First-principles data

At the PET-MAD-S 1.6 (machine-learned potential) level, cubic MgAgCuIn (F$\bar{4}$3m, cubic) shows a shear modulus (Hill average) of 25.96 GPa, a Young's modulus (Hill average) of 70.34 GPa, an elastic constant C11 of 89.63 GPa, an elastic constant C12 of 76.31 GPa, an elastic constant C44 of 58.39 GPa and a Poisson's ratio (Hill average) of 0.355.

At the PBEsol level, orthorhombic Cs$_2$Pd$_3$Se$_4$ (Fmmm, orthorhombic) (remark: doubtful) shows a static dielectric constant of 10.6. In experiments on Cs2Pd3Se4 (monoclinic, Cs2Pd3S4 type, C2/m), the static permittivity is 8 (approximate value).

According to SCAN+rVV10, tetragonal VNi$_2$Zn (P4/mmm, tetragonal) has a density of states within about 0.2 eV of the Fermi level of 0.608 states/eV per atom and a mean Fermi velocity of 3.896 10⁵ m/s.

According to r2SCAN, cubic ZnPd$_2$Cu (Fm$\bar{3}$m, cubic) (-1.6% (110) biaxial strain) has a volume of 13.3 Å³ per atom.

According to LDA, tetragonal TiIr (P4/mmm, tetragonal) has a density of states within about 0.2 eV of the Fermi level of 1.019 states/eV per atom and a mean Fermi velocity of 4.195 10⁵ m/s.

At the Hartree-Fock level, orthorhombic calcium titanate shows a calculated band gap of 12.93 eV. In the lab, it shows a band gap of 3.4 eV (n-type).

According to SevenNet-l3i5 (machine-learned potential), half-Heusler LiZnAs (F-43m) (-1% uniaxial strain along [110]) has a volume of 17.7 Å³ per atom.

At the r2SCAN level, AgPd3AuSn (P1) shows a mean distance from Pd to its 12 nearest neighbours of 2.864 Å.

According to HSE06, hexagonal KTlS$_2$ (P$\bar{6}$m2, hexagonal) has a formation energy of -0.63 eV per atom.

At the r2SCAN level, Ti4PdPt3Ge4 (P-43m) shows a volume of 17.5 Å³ per atom.

According to r2SCAN, tetragonal Mg$_2$CdZnTe$_4$ (I$\bar{4}$2m, tetragonal) has a volume of 32.8 Å³ per atom.

According to r2SCAN, cubic Rb$_2$PoCl$_6$ (Fm$\bar{3}$m, cubic) has a volume of 31.4 Å³ per atom.